Simulation summary

According to r²SCAN+rVV10, NaLiBiSb in P2$_{1}$2$_{1}$2$_{1}$ has a net magnetization of 0.00 μ_B/atom. At the r²SCAN+rVV10 level, Mg2Te in I-4m2 shows a density of 2.42 g/cm3, a decomposition energy (negative if stable) of 467 meV atom⁻¹ and an energy of cohesion of 2.26 eV atom⁻¹. At the r²SCAN+rVV10 level, Na$_{3}$Ni$_{11}$Co$_{3}$O$_{28}$ in P1 (remark: the magnetic order is undecided) shows a largest site-resolved magnetic moment of 0.12 μ_B, a J$_{s}$ of 0.01 T and a magnitude of the spin polarization at the Fermi level of 9 %. According to r²SCAN, Fe$_{2}$Co$_{4}$AlAs in P4/mmm has a density of 8.02 g/cm3, a decomposition energy (negative if stable) of 40 meV atom⁻¹, an energy of cohesion of 4.60 eV atom⁻¹ and a density of states at the Fermi level of 0.14 per eV per atom.